Computed values

With GGA-PBEsol, we obtain for HfMnCoSn in F-43m a volume of 14.6 A^3/atom.

Calculations on Mo3WTe8 in Imm2 (-0.75% biaxial strain in the (010) plane) with r²SCAN+rVV10 (remark: doubtful) yield an electron effective mass of 0.48 m_0.

Calculations on ScSn2TaO6 in Fm-3m, No. 225 with MACE-MPA-0 (machine-learned potential) yield a lowest zone-center optical phonon frequency (negative if imaginary) of -183.1 cm⁻¹.

With TPSSh, we obtain for Fr2KScCl6 in Fm-3m, No. 225 (in the unit cell of Fr2KAlCl6) an onset energy of strong light absorption (abs. coeff. 10/μm) of 5.534 eV, a reflectance at 589 nm of 7.446 %, a 589 nm refractive index of 1.750, a k at 589 nm of 0.000, a 193 nm refractive index of 1.312 and a k at 193 nm of 0.242.